Computed values

When AgBaSn [P4/nmm, No. 129] is calculated with PBEsol, the volume per atom is 30 Å^3/atom.
We ran r²SCAN on Al₂Ge₄Sr₃(110) surface [C2/m, No. 12] (11.8-Å-thick slab) and found that its mean NN distance is 2.740 Å, its distance between the top and bottom atomic planes of the slab is 10.96 Å and its smallest interatomic separation is 2.498 Å.
We ran rev-vdW-DF2 on the point defect Pb_{In} in HfInTi₂ [P4/mmm, No. 123] (1/8 substitution) (remark: doubtful: it includes the strain energy of another functional's geometry) and found that its energy of substitution is 0.7 eV.
When Pt₂Si₃Ta(110) surface [Pmc2₁, No. 26] (10.0-Å-thick slab) is calculated with r²SCAN+SOC, the D(E) averaged from about 0.2 eV below to about 0.2 eV above E_F is 0.379 states/eV per atom.